Calculated properties

Os_Pd point defect in a free-standing Cairo-pentagonal PdSe2 monolayer; r2SCAN+rVV10 (remark: not checked against measurements); formation energy when neutral (from hcp Os and fcc Pd): 2.81 eV
an adatom of Co on free-standing monolayer 1T-SnS2; r2SCAN+rVV10 (remark: the adatom has sunk in, nearly as a split interstitial; not checked against measurements); charge-neutral formation energy, hcp Co reference: 0.90 eV
Os_Pt in free-standing monolayer 1T-PtS2; r2SCAN+rVV10 (remark: not checked against measurements); formation energy when neutral (from hcp Os and fcc Pt): 1.46 eV
Cl on S's site beside Cl on S's site across the layer in free-standing monolayer 2H-WS2; rev-vdW-DF2 (remark: not checked against measurements); neutral formation energy from Cl2 gas and α-S: 2.57 eV
inner-site Cl_S defect in an isolated TiS3 monolayer; HSE06 hybrid DFT (remark: depends on the cell's size; a lower bound, as the guest's own compounds aren't counted; not checked against measurements); neutral defect formation energy (Ti-rich, Cl from Cl2 gas): -1.53 eV; neutral defect formation energy (S-rich, Cl from Cl2 gas): -0.04 eV
interstitial B inside the layer in free-standing monolayer 1T-HfS2; HSE06 hybrid DFT (remark: depends on the cell's size; not checked against measurements); E_form of the neutral defect relative to bulk α-B: 3.31 eV
Nb interstitial inside the layer of free-standing monolayer 2H-MoS2; HSE06 hybrid DFT (remark: the same atoms are lower as another defect; not checked against measurements); E_f(q = 0), μ_Nb = μ(bcc Nb): 4.26 eV
F at the Se site of monolayer GeSe in its puckered, phosphorene-type phase (free-standing); r2SCAN+rVV10 (remark: a lower bound, as the guest's own compounds aren't counted; not checked against measurements); neutral defect formation energy (Ge-rich, F from F2 gas): -1.61 eV; neutral defect formation energy (Se-rich, F from F2 gas): -1.44 eV